DFT results

At the GGA-PBEsol level, the band of the bend of CH bonded to two C and Hf (the 6th highest in wavenumber of 6 such; 3 modes per cell) at the reacting site before the step O-H* + (O)2Hf(C5H5)(NMe2)* → (O)3Hf(C5H5)* + HNMe2 (earlier: HfCp(NMe2)3 binds at O-H and loses NMe2 as HNMe2, then the grafted group loses NMe2 as HNMe2 to another O-H) on a-SiO<sub>2</sub> (4.1 OH/nm²) (lateral cell size 1.5 nm²) (remark: such values missed their lab check in r2SCAN+rVV10; one small patch, and a learned potential made the glass) shows a harmonic freq. (intensity-weighted avg.) of 798 1/cm.